Computed values

HSE gives Ba3Hf2ZrO9 (P-3m1) a calculated smallest direct gap of 5.202 eV.

HSE gives Mo4S3Se2Te3 (P3m1) a calculated smallest direct gap of 0.793 eV.

PBE0-1/3 gives CsScSeTe (No. 160) a calculated smallest direct gap of 3.432 eV.

HSE gives AlBP2 (R3m) (at 1.5 GPa) a calculated smallest direct gap of 2.432 eV.